{"compound": "Ru2ZrSc", "space_group": "No. 225", "system": "Vac_{Sc}^0, 32 atoms per supercell, pure elements as reference", "method": "OFR2", "remark": "doubtful: it includes the strain energy of another functional's geometry", "defect formation energy [eV]": 5.17}
{"compound": "ordered BaIn0.5Ga3.5", "space_group": "No. 115", "system": "Vac_{Ga}^0 (site 2 of 5), 30 atoms per supercell, pure elements as reference", "method": "AM05", "remark": "doubtful: it includes the strain energy of another functional's geometry", "defect formation energy [eV]": 0.93}
{"compound": "IrZr", "space_group": "No. 11", "system": "Zr_{Ir}^0 (14-fold site), in the iridium-rich limit, using a cell of 32 atoms", "method": "HSE06", "remark": "doubtful: it includes the strain energy of another functional's geometry", "defect formation energy [eV]": 5.21}
{"compound": "ScTiIrNi", "space_group": "F-43m", "system": "neutral Sc vacancy, 32-atom cell, from the pure elements", "method": "r2SCAN", "remark": "doubtful: the cell may not be fully relaxed", "defect formation energy [eV]": 2.86}